According to PBEsol, Pd2CuSn (P4/mmm) (remark: without LO-TO splitting) has a top zone-centre optical mode of 208 cm⁻¹. According to PBEsol, gamma-titanium monoaluminide (remark: without LO-TO splitting) has a top zone-centre optical mode of 312 cm⁻¹. At the PBEsol level, monoclinic CaGeAs2O8 (C2/m) (remark: without LO-TO splitting) shows a top zone-centre optical mode of 927 cm⁻¹. According to PET-OMat-S (machine-learned potential), tetragonal Ti3NbP2 (I4mm) (remark: without LO-TO splitting) has a top zone-centre optical mode of 400 cm⁻¹. At the SevenNet-l3i5 (machine-learned potential) level, hexagonal InGaCa (P63/mmc) (remark: without LO-TO splitting) shows a top zone-centre optical mode of 179 cm⁻¹. At the PET-OMat-S (machine-learned potential) level, tetragonal Ni2Nb (I4/mmm) (remark: without LO-TO splitting) shows a top zone-centre optical mode of 232 cm⁻¹. At the MACE-MPA-0 (machine-learned potential) level, trigonal TiFe2Ag2Se6 (P-31m) (remark: doubtful: it relaxed to a cell whose proportions differ from the given one's by over 8%; without LO-TO splitting) shows a top zone-centre optical mode of 199 cm⁻¹. According to PBEsol, CsBaP (F-43m) (remark: without LO-TO splitting) has a top zone-centre optical mode of 166 cm⁻¹. At the SevenNet-l3i5 (machine-learned potential) level, rhombohedral SnSc2MgO6 (R3) (remark: without LO-TO splitting) shows a top zone-centre optical mode of 617 cm⁻¹. According to MACE-MPA-0 (machine-learned potential), trigonal Pt2CoTi3Si3 (P3m1) (remark: without LO-TO splitting) has a top zone-centre optical mode of 292 cm⁻¹. According to PET-OMAD-S (machine-learned potential), Pb2W2N5 (C2/m) (remark: without LO-TO splitting) has a top zone-centre optical mode of 917 cm⁻¹. At the SevenNet-l3i5 (machine-learned potential) level, trigonal GaB5P6 (P3m1) (remark: without LO-TO splitting) shows a top zone-centre optical mode of 795 cm⁻¹. At the PBEsol level, tetragonal InZn2Y2 (P4/mbm) (remark: without LO-TO splitting) shows a top zone-centre optical mode of 215 cm⁻¹. According to HISS, LiAgGa2Se4 (I-4) (remark: without LO-TO splitting) has a top zone-centre optical mode of 328 cm⁻¹. At the MACE-MPA-0 (machine-learned potential) level, orthorhombic Pb3Si2C3 (Fmm2) (remark: doubtful: it relaxed to a cell whose proportions differ from the given one's by over 8%; without LO-TO splitting) shows a top zone-centre optical mode of 822 cm⁻¹. At the r2SCAN level, NaAlAsH (P63mc) (remark: without LO-TO splitting) shows a top zone-centre optical mode of 1674 cm⁻¹. At the PET-OMat-S (machine-learned potential) level, Co2Pt5Ge3Si5 (R3m) (remark: without LO-TO splitting) shows a top zone-centre optical mode of 372 cm⁻¹. At the PET-OMAD-S (machine-learned potential) level, trigonal Bi2LaLi2K (P-3m1) (remark: without LO-TO splitting) shows a top zone-centre optical mode of 338 cm⁻¹. At the PBEsol level, Pb3Ge2O7 (R-3c) (on the lattice of Pb3Si2O7) (remark: without LO-TO splitting) shows a top zone-centre optical mode of 790 cm⁻¹. According to PBEsol, CaTl2Bi2 (P63/mmc) (remark: without LO-TO splitting) has a top zone-centre optical mode of 144 cm⁻¹. According to PET-MAD-S 1.6 (machine-learned potential), rhombohedral barium silicofluoride (BaSiF6) (R-3) (remark: without LO-TO splitting) has a top zone-centre optical mode of 740 cm⁻¹. According to r²SCAN+D3(BJ), C16H12N2O8PtS4 (P-1) (at 8 GPa) (remark: without LO-TO splitting) has a top zone-centre optical mode of 3294 cm⁻¹. At the PET-OMat-S (machine-learned potential) level, monoclinic In2AlCu3Co6 (C2/m) (remark: without LO-TO splitting) shows a top zone-centre optical mode of 340 cm⁻¹. At the SevenNet-0 (machine-learned potential) level, orthorhombic TaY2As3O (Immm) (remark: without LO-TO splitting) shows a top zone-centre optical mode of 494 cm⁻¹.